Computed values

r²SCAN predicts that NaIrIn₃ in Cmmm has a magnitude of CQ(Ir) of 158 MHz and an Ir NQR frequency ν_NQR (highest line) of 88.4 MHz.
r2SCAN+rVV10 predicts that Cs₂Hg₂CrBr₄ in I4/mmm has a magnitude of CQ(Hg) of 118 MHz and a Hg NQR frequency ν_NQR (highest line) of 59.0 MHz.
r²SCAN predicts that SrAu₂Zn₄ in P4₂/mnm has a magnitude of CQ(Au) of 416 MHz and an Au NQR frequency ν_NQR (highest line) of 208 MHz.
r²SCAN predicts that TiFeCo₂Ir₂Al₂ in P4̄m2 has a magnitude of CQ(Ir) of 102 MHz and an Ir NQR frequency ν_NQR (highest line) of 58.2 MHz.
r²SCAN gives CaIrGaAl₃ in Pmma a magnitude of CQ(Ir) of 135 MHz and an Ir NQR frequency ν_NQR (highest line) of 70.9 MHz.
r2SCAN+rVV10 gives CsAuBr6 in P-1 a magnitude of CQ(Au) of 62.7 MHz and an Au NQR frequency ν_NQR (highest line) of 31.5 MHz.
r²SCAN gives Hf3CuAu2Al3 in P-62m a magnitude of CQ(Cu) of 1.17 MHz, a Cu NQR frequency ν_NQR (highest line) of 0.586 MHz, a principal component of the electric field gradient at the gold site of -23.6 ×10²¹ V/m², an asymmetry parameter η of the Au EFG tensor of 0.00, a magnitude of CQ(Au) of 312 MHz and an Au NQR frequency ν_NQR (highest line) of 156 MHz.
r²SCAN gives Sc₂MnIr₃Si₄ in P4̄m2 a magnitude of CQ(Mn) of 13.9 MHz and a Mn NQR frequency ν_NQR (highest line) of 4.13 MHz.
r2SCAN+rVV10 gives Co₂IrNb₄Se₁₂ in C2/m a magnitude of CQ(Ir) of 605 MHz and an Ir NQR frequency ν_NQR (highest line) of 316 MHz.
r²SCAN predicts that Sr2Ca2Zn in I4/mmm has a magnitude of CQ(Ca) of 0.696 MHz, a Ca NQR frequency ν_NQR (highest line) of 0.149 MHz, a principal component of the electric field gradient at the zinc site of 0.91 ×10²¹ V/m², an asymmetry parameter η of the Zn EFG tensor of 0.22, a magnitude of CQ(Zn) of 2.67 MHz and a Zn NQR frequency ν_NQR (highest line) of 0.795 MHz.
r²SCAN gives BaIr₂In₈ in C2/m a magnitude of CQ(Ir) of 47.2 MHz and an Ir NQR frequency ν_NQR (highest line) of 25.4 MHz.
r²SCAN gives Zr₂AuAl₂ in P4/mbm a magnitude of CQ(Au) of 46.0 MHz and an Au NQR frequency ν_NQR (highest line) of 23.0 MHz.